Calculated properties

reaction Al(N(CH3)2)2(iPr-amd)* → Al(N(CH3)2)2* + iPr-amd* on Al-terminated NiAl(100), iPr-amd: N,N'-diisopropylacetamidinate | rev-vdW-DF2 (remark: this method puts whole depositions too far uphill) | reaction energy E_rxn, non-interacting separate adsorbates: -1.00 eV
gas-phase protolysis Mo((CH3)3CN)2(N(CH3)2)2 + CH3CH(CH3)OH → Mo(CH3CH(CH3)O)((CH3)3CN)2(N(CH3)2) + HN(CH3)2 | r2SCAN-D4//ωB97X-D3(BJ) (remark: the same calculation in ωB97M-V missed its lab check on activation energies) | ΔH‡ (298 K, singlet path, vs. separated reactants): -2.1 kJ/mol
hafnium(IV) silicate [I4_1/amd], La_Hf–P_Si center, energetically preferred configuration in each charge state | DFT-HSE06 (remark: not checked against measurements) | trace of the relaxation volume tensor for q = -2, EF at the VBM: 23.1 Å^3 | trace of the relaxation volume tensor for q = -2, EF at the CBM: 15.2 Å^3 | dΔE_f/dε for (001) in-plane biaxial strain (positive in tension), q = -2, εF = 0 at the VBM: -366 meV/% | strain derivative of the defect formation energy for uniaxial stress along [100] (tensile strain positive), charge state -2, EF at the VBM, minimum over defect orientations: -175 meV/% | max ∂E_form/∂ε for [100] uniaxial stress, tension positive, maximum taken over orientations, charge state q = -2, εF = VBM: -174 meV/%
MoOBr_ads → MoBr_ads + O_ads on silicon-terminated Mo5Si3(110) | rev-vdW-DF2 (remark: this method puts whole depositions too far uphill) | reaction energy E_rxn, non-interacting separate adsorbates: -0.12 eV
amorphous oxide of In and Zn in the atomic ratio 1:3, In atom (with a share of the trapped electrons; neighbours O at 2.08, 2.09 and 2.17 Å; nearest metal In at 3.04 Å; 1.5 Å from the defect) at an O vacancy (charge 0; the missing O was bonded to 2 In and 2 Zn; nearest metals In at 1.5 Å, In at 2.0 Å, Zn at 2.5 Å, Zn at 2.9 Å and Zn at 3.0 Å) | DFT-r2SCAN (remark: a learned potential made the glass; includes a lasting rearrangement of the glass) | sphere-projected s population difference for the same atom (defective minus defect-free): 0.13
baddeleyite-type hafnium(IV) oxide, Si_Hf–W_Hf center, total magnetization (μB): 2 for q = -2, 1 for q = -3, metastable minimum for q = -2 | HISS (remark: the pair isn't bound at some charges; the host also self-traps holes; such values missed their lab check) | emission FWHM at 0 K for hole capture in charge state -3: 0.53 eV
low-cristobalite SiO2(101) with 4.9 single silanol groups per square nanometre, reaction O-Ga(NMe2)2* + H → O-Ga(NMe2)(NMeCH2)* + H2 (hydrogen abstraction by a radical; following O-H* + Ga(NMe2)3 → O-Ga(NMe2)2* + HNMe2; the grafted Ga is bonded to one O and one OH of the surface), 1.63 nm² supercell | transition-state theory on ωB97M-V//r2SCAN+rVV10 (remark: not checked against measurements) | common logarithm of the barrier-crossing frequency per free site, in s⁻¹, from the gas at 1 Torr and 100 °C: 3.0 | common logarithm of the barrier-crossing frequency per free site, in s⁻¹, from the gas at 1 Torr and 200 °C: 3.5 | common logarithm of the barrier-crossing frequency per free site, in s⁻¹, from the gas at 1 Torr and 300 °C: 3.8 | common logarithm of the barrier-crossing frequency per free site, in s⁻¹, from the gas at 1 Torr and 400 °C: 4.0
clean Si(100)-p(2×2) buckled-dimer surface after addition of 0.8 HCl per nm², recoil ejection of H from the surface, T = 0 K, cell area A = 1.18 nm², outward recoil ⊥ surface, H bound to 1 surface Si, height −0.49 Å relative to the topmost atom | r2SCAN molecular dynamics (remark: this method missed its lab check on differences between elements' cohesive energies; from the kinematics of one elastic head-on hit from behind, so not a sputtering threshold) | lowest helium-ion bombardment energy capable of producing the threshold recoil: 5.58 eV | lowest neon-ion bombardment energy capable of producing the threshold recoil: 19.8 eV | lowest argon-ion bombardment energy capable of producing the threshold recoil: 37.4 eV | lowest krypton-ion bombardment energy capable of producing the threshold recoil: 76.4 eV | lowest xenon-ion bombardment energy capable of producing the threshold recoil: 119 eV | lowest primary electron energy able to impart the threshold recoil: 1.65 keV
gallium mononitride, F_N–P_N center, charge +2, Cs symmetry, local vibrational mode: the 3rd highest of 4, in a phonon gap | HSE06 at r2SCAN's lattice (remark: its lab check passed, but had no case like this) | ω_harm (72-site cell, 1 k-point): 457 cm-1
Si-H bond cleavage in Si(OSiH3)2(SiH3)-H (cluster model of Si native oxide) by aqueous HF2⁻, extra explicit waters: 3, etchant: 1 M, mechanism: associative | ωB97M-V/SMD//B3LYP-D4 (remark: this method missed its lab check; the change with temperature is unreliable) | largest free energy barrier at 80 °C measured from the reactants or any preceding minimum: 68.7 kJ/mol | log10 of the reaction rate per bond in 1/s from the Eyring equation at 80 °C with 1 M etchant: 2.7
H interstitial in amorphous In-Ga-Zn-O (In:Ga:Zn = 1:4:1), S6 (174-atom structural model) | HSE06 + transition-state theory with r2SCAN prefactors (remark: a learned potential made the glass; the activation energy is too high, to judge by measurements) | log10 defect diffusivity (cm²/s), 100 °C, EF at conduction band minimum, trapping at q = -1: -19.3 | log10 defect diffusivity (cm²/s), 200 °C, EF at conduction band minimum, trapping at q = -1: -15.4 | log10 defect diffusivity (cm²/s), 300 °C, EF at conduction band minimum, trapping at q = -1: -12.9 | log10 defect diffusivity (cm²/s), 400 °C, EF at conduction band minimum, trapping at q = -1: -11.2
hydroxylated α-Al2O3(0001) surface with 15.3 bridging OH groups per nm², band of the O-H stretch of OH bonded to two Al (one mode per cell) at the reacting site after the step O-H* + O-Hf(OH)3* → (O)2Hf(OH)2* + H2O (earlier: HfCl4 binds at O-H and loses Cl as HCl, then H2O replaces the grafted group's Cl with OH, releasing HCl (three times)), 1.4 nm² surface cell | r2SCAN+rVV10 (remark: the product may have lower forms) | mean length of the bonds involved in the stretch: 0.962 Å | k∥ (Cartesian, interatomic, along the bond): 49.0 eV/Å²
solid Rh(C6H8)(C5H4Me) (C6H8 has SMILES C1=CCCC=C1), molecular solid in P21/c, primitive cell of 4 formula units, assumed to pack like the corresponding iridium compound | rev-vdW-DF2 (remark: this method missed its lab check on differences between like compounds; this functional's sublimation energies depend on the pseudopotentials) | subl. enthalpy (298 K): 93.6 kJ/mol
hafnium zirconate [Pc], Sr_Hf–Ta_Hf center, polar orthorhombic phase, Hf and Zr in alternate (001) planes, charge -2, spin 1/2, about C1 symmetry, nucleus: Ta with 7 O at 2.02 to 2.33 Å, part of the defect and with the most spin | DD-PBE0 on HSE06 geometries | atomic spin population (Voronoi partitioning): 0.673 electrons
cubic lanthanum sesquioxide, point defect In_La, Wyckoff 8a site, 6-fold coordinated by O, mean neighbour distance 2.45 Å | r2SCAN with HSE06 band edges | maximum stable charge state, q_max: 2 e | minimum stable charge state: -2 e
interstitial oxygen near the interface between amorphous Al2O3 and the underlying amorphous InGaZn4O7, distance to interface 1 = 4.4 Å, in a-Al2O3, CN(Al) = 3 at q = +2, CN(Al) = 4 at q = -2 | DFT-r2SCAN (remark: one site in one model; the glass itself may hold the carrier; the defect moves or rebonds away from this site; the same calculation in HSE06 missed its lab check) | (0/-2) charge transition level above the a-InGaZn4O7 VBM: 0.60 eV